Computed values

3C-SiC (F-43m) with Be on 1.56% of the Si sites (7.6×10²⁰ cm⁻³), periodic array of neutral dopants, at the undoped r2SCAN lattice, site symmetry 3m, no spin-orbit coupling / LAK on r2SCAN geometries (remark: the same calculation in HSE06 missed its lab check; another form is close in energy, and other methods may prefer it) / calculated change in E_g with doping (host-like valence edge to host-like conduction edge) -0.018 eV
Ga-site vacancy close to the interface of SiO2 on the polar Al0.25Ga0.75N faces, Al0.25Ga0.75N side of interface 2, the N-face (000-1) of Al0.25Ga0.75N facing SiO2, 1.2 Å in, 4 N neighbours / HISS (remark: one site in one model; the defect moves or rebonds away from this site; not converged with the cell's size; an unsure charge correction; the same calculation in HSE06 missed its lab check) / effective correlation energy U_eff at charge state -2 0.40 eV